First-principles data

Calculations on ordered LuSb0.75P0.25 (Pm-3m, cubic) with PBE+D4 (remark: doubtful) yield a longitudinal speed of sound in a polycrystal of 3.964 km/s, a transverse speed of sound in a polycrystal of 2.365 km/s and an elastic Debye temperature of 263.5 K.
Calculations on CsCl-type SiRu (Pm-3m) with GGA-PBE yield a longitudinal speed of sound in a polycrystal of 6.830 km/s, a transverse speed of sound in a polycrystal of 3.535 km/s and an elastic Debye temperature of 505.0 K.